Relaxed structures from a DFT study of Ge on Zr's site next to Si on Zr's site in ZrO2 (P21/c)

They can include metastable forms, forms that only their symmetry keeps from distorting, and reference structures, such as a clean host or a free molecule. Many lattices were held, and may come from another functional. Learned potentials proposed many of the starting structures, and made any amorphous part.

A supercell with the defect (1 Ge, 96 O, 1 Si and 46 Zr atoms, charge -1, net moment 1 μB), relaxed in HSE06:
144
Lattice="-4.2917 -10.4497 -5.2508 4.2917 -10.4497 5.2508 -11.1685 5.2249 5.2802" pbc="T T T"
Zr -3.399 -10.212 -3.797
O -4.952 -9.122 -2.732
O -4.511 -11.797 -2.465
O -4.501 -6.576 -2.475
O -2.587 -14.795 -1.88
O -2.608 -9.53 -1.871
O -7.774 -9.546 -1.829
O -2.61 -4.322 -1.825
Zr -6.061 -10.674 -1.513
Zr -6.071 -5.458 -1.523
Zr -3.812 -13.302 -1.113
Zr -8.985 -8.061 -1.074
Zr -3.814 -8.068 -1.098
O -2.107 -17.392 -0.772
O -7.204 -12.188 -0.797
O -2.116 -12.171 -0.8
O -12.436 -6.919 -0.795
O -7.277 -6.928 -0.783
O -2.098 -6.935 -0.775
O -0.207 -9.181 -0.155
O -0.187 -19.526 -0.082
O -5.363 -14.418 -0.127
O -0.209 -14.385 -0.116
O -5.376 -9.18 -0.11
O -10.568 -9.138 -0.093
O -0.225 -3.978 -0.113
O -10.56 -3.948 -0.134
O -5.374 -3.949 -0.141
O -10.103 -6.476 0.133
O -4.935 -6.493 0.131
O -4.902 -11.722 0.151
O -3.037 -13.989 0.77
O -3.029 -8.755 0.784
O -8.206 -8.734 0.786
O -13.311 -3.524 0.77
O -8.205 -3.536 0.787
O -3.029 -3.501 0.759
Zr -1.323 -18.097 1.111
Zr -1.357 -12.859 1.093
Zr -6.495 -12.827 1.109
Zr -11.642 -7.614 1.122
Zr -6.503 -7.626 1.105
Zr -1.344 -7.602 1.11
Zr -11.655 -2.391 1.113
Zr -6.498 -2.396 1.12
Zr -1.295 -2.365 1.114
Zr -4.251 -15.458 1.543
Zr 0.923 -15.438 1.537
Zr -9.425 -10.263 1.548
Zr 0.793 -10.267 1.516
Zr -4.244 -10.233 1.541
Zr -9.41 -5.011 1.528
Zr -4.234 -4.98 1.517
Zr 0.93 -4.998 1.518
Zr -4.248 0.221 1.542
O -12.83 -6.112 1.847
O -7.707 -6.137 1.839
O -2.534 -6.131 1.84
O -2.531 -0.888 1.829
O -2.552 -16.57 1.856
O -2.539 -11.367 1.856
O -7.661 -11.333 1.86
O -7.749 -1.018 2.009
O -5.827 -14.323 2.509
O -0.651 -14.329 2.505
O -10.971 -9.056 2.533
O -5.792 -9.102 2.52
O -0.69 -9.109 2.494
O -10.955 -3.881 2.515
O -5.799 -3.881 2.451
O -0.624 -3.893 2.489
O -5.83 1.329 2.544
O -0.216 -11.795 2.746
O -5.35 -6.577 2.748
O -5.361 -1.342 2.722
O -5.419 -17.004 2.769
O -5.345 -11.783 2.782
O -0.205 -6.57 2.765
O -10.498 -6.543 2.777
O -10.5 -1.363 2.817
O -10.329 -11.506 3.014
O -8.798 -14.735 3.358
O -3.476 -14.745 3.41
O 1.561 -9.636 3.45
O -3.469 -9.546 3.429
O -8.545 -9.444 3.419
O -8.621 -4.296 3.44
O -3.449 -4.306 3.384
O -8.644 0.847 3.504
Zr -7.009 -15.867 3.704
Zr -12.102 -5.455 3.717
Zr -6.902 -5.47 3.718
Zr -1.788 -5.443 3.734
Zr -12.021 -10.669 3.799
Zr -6.926 -10.657 3.751
Zr -1.782 -10.667 3.753
Zr -12.068 -0.222 3.771
Zr -6.874 -0.246 3.823
Zr -9.884 -13.2 4.146
Zr -4.695 -13.281 4.169
Zr 0.469 -13.292 4.154
Zr -9.803 -8.053 4.166
Zr -4.683 -8.063 4.171
Zr 0.475 -8.037 4.191
Zr -9.841 -2.856 4.155
Zr -4.69 -2.807 4.179
Zr -9.874 2.445 4.17
O 2.223 -12.152 4.439
O -8.113 -12.143 4.497
O -2.998 -12.123 4.518
O -8.143 -6.881 4.534
O -2.971 -6.944 4.48
O -7.982 -1.872 4.801
O -6.096 -4.096 4.992
O -6.233 -9.18 5.168
O -1.103 -9.178 5.151
O -5.59 -1.15 5.289
O -5.779 -11.72 5.425
O -0.638 -11.723 5.372
O -5.776 -6.55 5.372
O -10.977 -6.493 5.402
O -0.645 -6.506 5.399
O -10.912 -1.282 5.419
O -10.97 -11.683 5.472
O -10.838 3.838 5.529
O -3.884 -3.506 6.038
O -3.89 -8.777 6.08
O -9.05 -8.738 6.071
O 1.223 -8.72 6.062
O -9.027 1.659 6.062
O -9.16 -3.473 6.159
Zr -7.312 -7.624 6.377
Zr -2.23 -7.598 6.387
Si -7.891 -2.443 6.411
Zr -5.202 -4.925 6.726
Zr -5.082 -10.246 6.855
O -8.543 -11.35 7.133
O -8.62 -6.122 7.131
O -3.444 -6.071 7.062
O -8.475 -1.084 7.162
O -6.797 -3.301 7.32
O -6.668 -9.131 7.792
O -6.227 -6.578 7.941
Ge -8.148 -5.539 8.845
